First-principles data

With LAK ΔSCF on r2SCAN geometries, we obtain for an O atom (neighbours Ga at 1.85 Å (which has 4 O), Zn at 1.89 Å (4 O), In at 2.10 Å (5 O)) in amorphous InGaZnO4 of low density (5.53 g/cm³) (defect-free, quenched sample 3) (remark: not checked against measurements; a learned potential made the glass) a core-level O 1s binding-energy shift (relative to its element's mean in the defect-free film) of -0.18 eV. With HSE06 ΔSCF, we obtain for an O atom (bonded to 1 Si at 1.60 Å and 1 Zr at 2.06 Å with an angle of 103°; 2.6 Å from the defect's centre; 0.9 Å into the amorphous SiO2 from the interface) at interstitial H (charge -1; 1.1 Å into the orthorhombic Hf0.5Zr0.5O2 from the interface) in a stack of orthorhombic Hf0.5Zr0.5O2(100) on amorphous SiO2 (remark: atoms' shifts narrowly missed their lab check; one small model of the interface; the alloy is an ordered stand-in; includes this model's interface dipole) a core-level O 1s binding-energy shift (relative to the mean line inside the orthorhombic Hf0.5Zr0.5O2 without the defect) of -0.69 eV. Calculations on an O atom (in CH3O3S; bonded to S; one of 2 alike) of the adsorbed product of the step OH* + MeSO3H → O3SMe* + H2O on a-SiO₂ (4.1 OH/nm²) (surface concentration Γ = 0.69 nm⁻²) with PBEsol ΔSCF on r2SCAN+rVV10 geometries (remark: not checked against measurements; one small patch, and a learned potential made the glass; the surface is metastable, as it has a lower form; the product may have lower forms) yield a core-level O 1s binding-energy shift (relative to O bonded to S in gaseous MeSO3H) of -0.27 eV. Calculations on an O atom (bonded to H and C, and to Zr of the surface; donating an H bond to O) of intact adsorbed HCOOH on hydroxylated m-ZrO₂(-111) slab with 4.5 bridge-bonded OH per nm² of surface (surface concentration Γ = 0.75 nm⁻²) with HSE06 ΔSCF on r2SCAN+rVV10 geometries (remark: not checked against measurements; at best metastable, as a reacted form is lower; a bond of the surface opens) yield a core-level O 1s binding-energy shift (relative to O bonded to H and C in gaseous HCOOH) of -3.43 eV.